Simulation summary

When Be4CdS4Se in No. 160 is calculated with r2SCAN meta-GGA, the volume per atom is 16.8 Å³/atom. We ran MS-B86bl on stannite ZnCu2GeS4 in No. 121 and found that its volume per atom is 18.8 Å³/atom. When KIBr2 in R-3m is calculated with DFT-LDA, the volume per atom is 43.6 Å³/atom. When Sc4HfTiIn6 in I4/mmm (+0.75% biaxial strain in the (001) plane) is calculated with r2SCAN meta-GGA, the volume per atom is 21.7 Å³/atom.